DFT results

scalar-relativistic LDA gives an isolated neutral B–Ge atom pair (lowest electronic state found, classical scattering by the repulsive part of the potential, by centre-of-mass energy) (remark: not checked against measurements) a momentum-transfer cross section (at 100 eV) of 2.03 Å², a momentum-transfer cross section (at 300 eV) of 1.10 Å², a momentum-transfer cross section (at 1000 eV) of 0.499 Å² and a momentum-transfer cross section (at 3000 eV) of 0.199 Å².
scalar-relativistic MP2 gives an isolated neutral Kr–Sn atom pair (lowest electronic state found, classical scattering by the repulsive part of the potential, by centre-of-mass energy) (remark: not checked against measurements) a momentum-transfer cross section (at 100 eV) of 5.24 Å², a momentum-transfer cross section (at 300 eV) of 3.22 Å², a momentum-transfer cross section (at 1000 eV) of 1.79 Å² and a momentum-transfer cross section (at 3000 eV) of 0.933 Å².
scalar-relativistic MP2 gives an isolated neutral H–C atom pair (lowest electronic state found, classical scattering by the repulsive part of the potential, by centre-of-mass energy) (remark: not checked against measurements) a momentum-transfer cross section (at 100 eV) of 0.375 Å², a momentum-transfer cross section (at 300 eV) of 0.128 Å² and a momentum-transfer cross section (at 1000 eV) of 0.0279 Å².
scalar-relativistic CCSD(T) gives an isolated neutral Sc–Os atom pair (lowest electronic state found, classical scattering by the repulsive part of the potential, by centre-of-mass energy) (remark: not checked against measurements) a momentum-transfer cross section (at 100 eV) of 3.97 Å², a momentum-transfer cross section (at 300 eV) of 2.61 Å² and a momentum-transfer cross section (at 1000 eV) of 1.50 Å².